First-principles data

Compound; Symmetry; System; Functional; Remark; Result
interstitial H near the interface of orthorhombic Hf0.5Zr0.5O2(100) on amorphous Al2O3; -; 5.4 Å into the amorphous Al2O3 from interface 2, bonded to 1 O at charge +1, bonded to 2 Al at charge -1; TASK; "one site in one model; its depth differs with its charge; the same calculation in HSE06 missed its lab check"; effective Hubbard correlation energy U of the defect at charge 0 -3.57 eV
InGaZnO₄; P2/m; pair made of antisite Zn on the Ga sublattice and antisite Ga on the Zn sublattice (Zn_{Ga}–Ga_{Zn}), ordered cation arrangement, net magnetization 1 μB (q = +1), 0 μB (q = 0), local-minimum rather than ground-state structure for q = +1; HSE06; "from an extrapolated curve; such values missed their lab check"; "structural relaxation energy of the q = +1 state from the atomic positions of the q = 0 state 0.71 eV; Huang–Rhys factor S for relaxation in charge state +1 from the geometry of charge state 0 24"
a-In₂O₃; -; "O atom (bonded to 3 In; 3.01 Å from the defect) at an O vacancy holding one H (charge -1; as H on metal; the missing O was bonded to 3 In; nearest metals In at 1.7 Å, In at 1.9 Å, In at 2.2 Å, In at 3.3 Å and In at 3.7 Å)"; r2SCAN; "such values missed their lab check; a learned potential made the glass; the structure isn't a minimum in HSE06; it may ionize in a larger cell; metals trap two of the electrons, and in HSE06 such forms are almost never as stable as charge +1"; "¹⁷O quadrupole coupling constant (C_Q) 4.73 MHz; EFG asymmetry parameter η 0.48"
Zr₂Al₂O₇ (amorphous); -; reaction Zr-O + H2 → Zr-H + H-O of one molecule with one Zr-O bond, at one 2 Å bond picked for a low product, with the attacked Zr bonded to 6 O, and the leaving O to 3 Zr at angles of 103° and 126° to the bond, with the molecule beside it, before it reacts; r2SCAN+rVV10; "a learned potential made the glass; other bonds change too"; "d(Zr–O) between the attacked and leaving atoms 2.01 angstrom; Zr–H attack distance (target atom to the attacking atom of the molecule) 2.92 angstrom; distance of the transferred hydrogen from the incoming molecule's attacking hydrogen 0.76 angstrom; leaving O–transferred H separation 2.38 angstrom"
gas-phase ligand metathesis of allyldicarbonyl(cyclopentadienyl)molybdenum with SiH₂Cl₂ giving dicarbonyl(cyclopentadienyl)hydridomolybdenum and SiHCl₂CH₂CHCH₂; -; -; PW6B95-D3(BJ)//ωB97X-D3(BJ); not checked against measurements; enthalpy change from reactants to products at 298 K 133.1 kJ mol⁻¹
Cd–Te bond oxidation in Cd(OH)(H₂O)₂-TeH (CdTe cluster model) by aqueous Br₂; -; with 3 extra water molecules treated explicitly, 1 mol L⁻¹ etchant, oxidation via a multistep mechanism; ωB97M-V/SMD//B3LYP-D4; "this method missed its lab check; a structure keeps a stray imaginary mode; includes the metal's uptake of water; the metal may hold too few waters"; "electronic energy ΔE of the prereaction complex referenced to the free reactants -71.3 kJ mol⁻¹; electronic energy of the first intermediate relative to the separated reactants (with the bond whole and no new group other than water on the metal) -168.8 kJ/mol; electronic energy of the second intermediate relative to the separated reactants (with the bond whole and no new group other than water on the metal after the oxidant has split) -203.4 kJ/mol; electronic energy of the third intermediate relative to the separated reactants (with the bond whole and no new group other than water on the metal after the oxidant has split) -239.6 kJ/mol; electronic energy of the product complex relative to the isolated reactants -287.3 kJ mol⁻¹"
elementary step Co(CO)₄* + O* → Co(CO)₃* + CO₂* on Co(0001); -; -; harmonic transition-state theory on RPBE//rev-vdW-DF2; "a ligand is bound by another atom than usual; a lower path, on which other bonds change too, may exist; only an estimate, as no saddle converged"; "log₁₀(k1/s⁻¹), forward step, per site with θ = 1 for each adsorbed reactant, T = 200 °C -7.8; log₁₀(k1/s⁻¹), forward step, per site with θ = 1 for each adsorbed reactant, T = 300 °C -4.2; log₁₀(k1/s⁻¹), forward step, per site with θ = 1 for each adsorbed reactant, T = 400 °C -1.6; log10 of the reverse reaction rate per site in s⁻¹ at unit coverages and 300 °C -6.7"
the reaction N2H4* → 2 NH2* on Ru(10-15) precovered with 1.8 (EtCp) per nm²; -; 1.69 nm² cell; RPBE//rev-vdW-DF2; any barrier to entering the layer is left out; ETS − E(gas-phase reactant) -0.35 eV
amorphous HfO₂/amorphous SiO₂ heterostructure; -; "O atom (bonded to 1 H at 0.99 Å and 2 Hf at 2.19 Å; bonded to the added H; 6.0 Å into the amorphous HfO2 from the other interface) at interstitial H (charge +1; 5.8 Å into the amorphous HfO2 from the interface) in a stack"; HSE06 ΔSCF; "atoms' shifts narrowly missed their lab check; one small model of the interface"; O 1s BE shift vs. the same atom without the defect 1.32 eV
tetragonal (P42/nmc) ZrO2 with uncompensated vacancies on 1.56% of the O sites; -; clamped to the polar phase's (001) plane at 0% biaxial strain, in its own lowest orientation, Zr32O63 cell; HSE06 on r2SCAN+rVV10 geometries; the same calculation in r2SCAN+rVV10 missed its lab check; total energy difference with respect to the Pca2_1 ferroelectric film 34.5 meV per formula unit
reaction CH3OH* → CH3* + OH* on Rh(111) precovered with 1.3 hfac per nm²; -; 1.57 nm² cell, hfac: hexafluoroacetylacetonate; r2SCAN+rVV10//rev-vdW-DF2; "not checked against measurements; the slab's lower magnetic state isn't used"; reaction energy at infinite separation of the adsorbed species -0.15 eV
bilayer of ZrSSe (S-Zr-Se from the bottom) in AbC AcB stacking; -; stacking written from the bottom layer up, anion sites capitalized; r2SCAN+rVV10; not checked against measurements; computed band gap Eg 1.01 eV